DFT results

With r2SCAN+rVV10 with HSE06 band edges, we obtain for La$_{4}$O$_{4}$Se$_{3}$ (110) [Amm2] with a CaCN$_{2}$ (01-12) [R-3m] overlayer a valence band step from La$_{4}$O$_{4}$Se$_{3}$ to CaCN$_{2}$ of -0.661 eV and a conduction band step from La$_{4}$O$_{4}$Se$_{3}$ to CaCN$_{2}$ of 1.96 eV. With r2SCAN+rVV10 with HSE06 band edges, we obtain for BaMg$_{2}$P$_{2}$ (10-11) [P-3m1] with a Pb$_{2}$OClF (001) [Cmme] overlayer a valence band step from BaMg$_{2}$P$_{2}$ to Pb$_{2}$OClF of -2.54 eV and a conduction band step from BaMg$_{2}$P$_{2}$ to Pb$_{2}$OClF of -0.956 eV. Calculations on Fm-3m CaO(100) on P-3m1 MgAl2C2(0001) with r2SCAN+rVV10 with HSE06 band edges yield a valence band step from MgAl$_{2}$C$_{2}$ to CaO of -2.99 eV and a conduction band step from MgAl$_{2}$C$_{2}$ to CaO of -0.207 eV. Calculations on Fd-3m Si(111) on R-3 ZnGeO3(0001) with r2SCAN+rVV10 with HSE06 band edges yield a valence band step from ZnGeO$_{3}$ to Si of 3.58 eV and a conduction band step from ZnGeO$_{3}$ to Si of 0.229 eV. Calculations on ZrO$_{2}$ (101) [P4$_{2}$/nmc] with a SnSb$_{2}$Te$_{4}$ (0001) [R-3m] overlayer with r2SCAN+rVV10 with HSE06 band edges yield a valence band step from ZrO$_{2}$ to SnSb$_{2}$Te$_{4}$ of 3.56 eV and a conduction band step from ZrO$_{2}$ to SnSb$_{2}$Te$_{4}$ of -1.92 eV. Calculations on Pmn21 AgCu2PS4(010) on I-42d CuAlS2(101), fit 2 with r2SCAN+rVV10 with HSE06 band edges yield a valence band step from CuAlS$_{2}$ to AgCu$_{2}$PS$_{4}$ of -0.0733 eV and a conduction band step from CuAlS$_{2}$ to AgCu$_{2}$PS$_{4}$ of -0.715 eV. Calculations on I4/mmm BaO2(001) on F-43m BeS(110) with r2SCAN+rVV10 with HSE06 band edges yield a valence band step from BeS to BaO$_{2}$ of 1.63 eV and a conduction band step from BeS to BaO$_{2}$ of 1.41 eV. With r2SCAN+rVV10 with HSE06 band edges, we obtain for GeO$_{2}$ (100) [P4$_{2}$/mnm] with a Sb$_{2}$Te$_{3}$ (0001) [R-3m] overlayer a valence band step from GeO$_{2}$ to Sb$_{2}$Te$_{3}$ of 3.95 eV and a conduction band step from GeO$_{2}$ to Sb$_{2}$Te$_{3}$ of 0.413 eV. With r2SCAN+rVV10 with HSE06 band edges, we obtain for TiO$_{2}$ (101) [P4$_{2}$/mnm] with a LaAlO$_{3}$ (10-11) [R-3c] overlayer, fit 2 a valence band step from TiO$_{2}$ to LaAlO$_{3}$ of -0.832 eV and a conduction band step from TiO$_{2}$ to LaAlO$_{3}$ of 1.04 eV. Calculations on CuGaSe$_{2}$ (103) [I-42d] with a FeAs$_{2}$ (010) [Pnnm] overlayer with r2SCAN+rVV10 with HSE06 band edges yield a valence band step from CuGaSe$_{2}$ to FeAs$_{2}$ of -0.354 eV and a conduction band step from CuGaSe$_{2}$ to FeAs$_{2}$ of -0.394 eV. With r2SCAN+rVV10 with HSE06 band edges, we obtain for HfSiO$_{4}$ (100) [I4$_{1}$/amd] with a KAs (010) [P2$_{1}$2$_{1}$2$_{1}$] overlayer a valence band step from HfSiO$_{4}$ to KAs of 5.03 eV and a conduction band step from HfSiO$_{4}$ to KAs of -0.915 eV. With r2SCAN+rVV10 with HSE06 band edges, we obtain for GdAlO$_{3}$ (001) [Pnma] with a PtO$_{2}$ (010) [Pnnm] overlayer (remark: 4f levels left out) a valence band step from GdAlO$_{3}$ to PtO$_{2}$ of 1.70 eV and a conduction band step from GdAlO$_{3}$ to PtO$_{2}$ of -3.03 eV. Calculations on CsPbBr$_{3}$ (010) [Pnma] with a Ba$_{2}$ZnO$_{3}$ (001) [C2/c] overlayer with r2SCAN+rVV10 with HSE06 band edges yield a valence band step from CsPbBr$_{3}$ to Ba$_{2}$ZnO$_{3}$ of -1.97 eV and a conduction band step from CsPbBr$_{3}$ to Ba$_{2}$ZnO$_{3}$ of 0.830 eV. Calculations on P4/mbm RbAlF4(001) on Pnma SrCO3(101) with r2SCAN+rVV10 with HSE06 band edges yield a valence band step from SrCO$_{3}$ to RbAlF$_{4}$ of -1.76 eV and a conduction band step from SrCO$_{3}$ to RbAlF$_{4}$ of 1.50 eV. Calculations on Fm-3m Na2S(111) on F-43m GaAs(111)A, fit 2 with r2SCAN+rVV10 with HSE06 band edges yield a valence band step from GaAs to Na$_{2}$S of -2.37 eV and a conduction band step from GaAs to Na$_{2}$S of -0.0891 eV. Calculations on SnF$_{4}$ (001) [I4/mmm] with a LaSeF (10-10) [P6$_{3}$/mmc] overlayer with r2SCAN+rVV10 with HSE06 band edges yield a valence band step from SnF$_{4}$ to LaSeF of 5.36 eV and a conduction band step from SnF$_{4}$ to LaSeF of 2.27 eV.